alpha-Al₂O₃, Zr–Zn defect pair (ZrAl–ZnAl), charge +1, spin 1/2, about C1 symmetry, nucleus: Al with 6 O at 1.82 to 2.00 Å, 1.86 Å from the atom with the most spin
functional: r2SCAN on HSE06 geometries
remark: the isotropic part lacks core polarization
isotropic component of the aluminum-27 hyperfine interaction: -22.3 MHz
b(²⁷Al) = (A_∥ − A_iso)/2: 0.85 MHz

wurtzite AlN (space group P63mc), Ga on Al's site next to O on N's site, charge 0, spin 1/2, about Cs symmetry, nucleus: Al with 4 N at 1.87 to 1.90 Å, 3.09 Å from the atom with the most spin, mean of 2 alike
functional: hybrid DFT (HSE06)
remark: this charge is never the stable one; the isotropic part lacks core polarization
isotropic component of the aluminum-27 hyperfine interaction: 18.5 MHz
b(²⁷Al) = (A_∥ − A_iso)/2: 1.00 MHz